Calculated properties

| Crystal | Symmetry | System | Functional | Remark | Result |
|---|---|---|---|---|---|
| splitting of chemisorbed SiHI2 into adsorbed SiI2 and a hydrogen adatom on Si-terminated Mo5Si3(110) | - | - | r2SCAN+rVV10//rev-vdW-DF2 | the same calculation in rev-vdW-DF2 missed its lab check | activation energy from the adsorbed reactant 0.69 eV |
| (Ti, Li)-codoped rock-salt MgO (1 Ti and 2 Li replacing Mg, 16 formula units) | - | lowest arrangement found, stress-free, space group I4/mmm, pseudocubic axes a ≤ b ≤ c | GGA-PBEsol | the same calculation in PBEsol on the r2SCAN+rVV10 structure missed its lab check | high-frequency dielectric constant along a 3.48; ε^∞_bb 3.48; ε^∞_cc 3.48 |
| amorphous Ta4N with one added Nb atom | - | relaxed from the largest voids, mean over sites | r2SCAN meta-GGA | a learned potential made the glass | net Bader charge on Nb at the saddle point of the lowest-barrier jump 0.44 e; Nb Bader volume in the transition state for the lowest-barrier migration hop 16.5 Å^3; magnetic moment of Nb at the easiest hop's saddle 0 Bohr magnetons; closest-atom distance from Nb at the transition state of the lowest-barrier diffusion hop 2.28 angstrom |
| (111)-oriented germanium in which every top surface atom carries one H atom | - | etch step (*Ge)GeF3 → *GeF + GeF2(g) (GeF2 leaving; once the site has reacted with 2 HF), 1.25 nm² cell | r2SCAN+rVV10 | its k-points omit Γ, so the gap may be too wide | highest occupied level of the slab relative to the vacuum level before reaction -5.44 eV; lowest unoccupied level of the slab relative to the vacuum level before reaction -3.98 eV |
| clean (111) surface of iridium | - | C atom (in C5H7O2; bonded to O and 2 C; one of 2 alike) of the adsorbed product of the step Cu(acac)2 → Cu(acac)* + acac*, coverage 0.98 per nm² | r2SCAN ΔSCF on r2SCAN+rVV10 geometries | its lab check passed, but had no case like this; the product may have lower forms | BE(C 1s) relative to the Fermi edge with single-line experimental calibration 285.61 eV |
| wurtzite gallium nitride | - | V_{N}–Mn_{Ga} pair, charge +1, spin 2, about Cs symmetry, nucleus: Mn with 3 N at 1.92 to 1.93 Å, part of the defect and with the most spin | PBEsol on HSE06 geometries | - | site spin magnetisation (Voronoi-cell integration) 3.542 electrons |
| gaseous BMe2(NHtBu) | - | name: (tert-butylamino)dimethylborane | CCSD(T)//ωB97X-D3(BJ) | - | ionization energy without geometry relaxation 9.41 eV |
| amorphous InGaZnO_x (In/Ga/Zn molar ratio 2/1/2) | - | O atom (of a hydroxyl; neighbours Zn at 2.03 Å (which has 5 O), Zn at 2.20 Å (4 O), In at 2.28 Å (5 O); H at 0.968 Å; 0.97 Å from the defect) at interstitial H (charge +1; as a hydroxyl; nearest metals Zn at 2.5 Å, Zn at 2.6 Å, In at 2.8 Å, In at 2.8 Å and In at 3.2 Å) | r2SCAN with a full core hole | such values missed their lab check; a learned potential made the glass; includes a lasting rearrangement of the glass | ΔE_onset (O K-edge XAS, relative to the same atom without the defect) 1.08 eV; O K-edge XAS centroid shift vs. the same atom in the defect-free structure 0.62 eV |
| GaSb | F-43m | in tension along [110], other stresses relaxed | GGA-PBEsol | - | true axial stress σt under 22.5% tensile strain 6.84 GPa |
| NH3* dissociation to NH2* and H* on the Rh(211) surface at a Cp precoverage of 1.7 nm⁻² | - | 1.78 nm² cell | optB88-vdW//rev-vdW-DF2 | the same calculation in rev-vdW-DF2 missed its lab check on clean surfaces' barriers; the search may have missed a lower arrangement of the layer | activation energy from the adsorbed reactant 0.87 eV; activation energy of the reverse reaction from the separately adsorbed products 1.34 eV |
| otherwise saturated Cl/Si(001)-(2×1) surface | - | reaction P(SiH3)3(g) → P(SiH3)2* + SiH3* (dissociative adsorption) at the two atoms of one dimer (bare Si and bare Si), 2.36 nm² cell | transition-state theory on HSE06-D3(BJ)//r2SCAN+rVV10 with a ωB97M-V cluster correction | r2SCAN+rVV10 missed its lab check on barriers | log10 of the reaction rate per free site (s⁻¹) from the gas phase at 1 Torr and 600 °C 4.0; log10 of the reaction rate per free site (s⁻¹) from the gas phase at 1 Torr and 800 °C 3.1; log10 of the reaction rate per free site (s⁻¹) from the gas phase at 1 Torr and 1000 °C 2.5; log10 surface reaction rate constant (s⁻¹, from the adsorbed state, 400 °C) 9.0; log10 surface reaction rate constant (s⁻¹, from the adsorbed state, 600 °C) 9.8; log10 surface reaction rate constant (s⁻¹, from the adsorbed state, 800 °C) 10.3 |
| amorphous Ga-Zn oxide (Ga:Zn = 1:5) | - | Zn atom (bonded to 4 O; 3.75 Å from the defect) at an O vacancy holding two H (charge +2; as one H on metal and a hydroxyl; the missing O was bonded to 2 Ga and 1 Zn; nearest metals Ga at 1.7 Å, Zn at 2.0 Å, Ga at 2.9 Å, Zn at 3.0 Å and Ga at 3.3 Å) | LAK on r2SCAN geometries | such values missed their lab check; a learned potential made the glass | ⁶⁷Zn quadrupole coupling C_Q (eQV_zz/h) 29.3 MHz |
| alpha-quartz silica | P3221 | Sn_{Si}–Ge_{Si} pair, charge -1, spin 1/2, about C1 symmetry, nucleus: Si with 4 O at 1.58 to 1.63 Å, 3.34 Å from the atom with the most spin | DD-PBE0 on HSE06 geometries | a lower, rearranged state exists | site spin magnetisation (Voronoi-cell integration) 0.003 electrons |
| the reaction CH3OH* → CH2OH* + H* on Ru(10-15) precovered with 8.9 O per nm² | - | 1.35 nm² cell | harmonic transition-state theory on RPBE//rev-vdW-DF2 | the layer rearranges into a higher form than its reference, and a lower one may exist; the search may have missed a lower arrangement of the layer | log10 of the rate constant of the forward reaction in s⁻¹ at 200 °C 3.2; log10 of the rate constant of the forward reaction in s⁻¹ at 300 °C 4.7; log10 of the rate constant of the forward reaction in s⁻¹ at 400 °C 5.8; log₁₀(k_−1/s⁻¹), reverse step, per site with θ = 1 for each reacting adsorbate, T = 300 °C 11.6 |
| gas-phase Y(NCO)3 fragmentation yielding Y(NCO)2 and NCO | - | - | B2GP-PLYP-D3(BJ)//ωB97X-D3(BJ) | not checked against measurements | D_0 5.39 eV |
| perovskite BaTiO3 with 3 Ba replaced by La and 3 Ti by Al in a supercell of 8 formula units | - | one quasi-random cell, stress-free, space group Cm, pseudocubic axes a ≤ b ≤ c | r2SCAN+rVV10 | not checked against measurements; the cell is polar, so this may be a frozen ferroelectric's response; includes local shifts around the defects | point-charge polarization with formal ionic charges 2.8 μC/cm² |